| formula | space group | functional | remark | magnetic moment [μ_B/atom] |
|---|---|---|---|---|
| TlBaBiTeO6 | P4/nmm | r2SCAN+rVV10 | - | 0.0 |
| Ba15Sr8EuAs16 | P1 | r2SCANh | - | 0.2 |
| IrTaO4 | P2_1/c | HSE06 | - | 0.0 |
| CsPt3In2Ga2 | P4mm | r2SCAN+rVV10 | - | 0.0 |
| In2WN4 | R-3 | HSE06 | - | 0.0 |
| W4PoO15 | P-1 | r2SCAN+U | - | 0.0 |
| Ba10CoMo9O40 | I-4 | r2SCAN+U | the magnetic order is undecided | 0.0 |
| Cd2OF2 | Ibca | r2SCAN+rVV10 | - | 0.0 |
| KIr4Si4 | P4/mmm | r2SCAN | - | 0.0 |
| Y15Ge32 | P321 | r2SCAN | - | 0.0 |
| Sc15Pd4Al5 | R3m | r2SCAN | the magnetic order is undecided | 0.0 |
| Ca2FeNbO6 | P2_1/c | r2SCAN+U | - | 0.0 |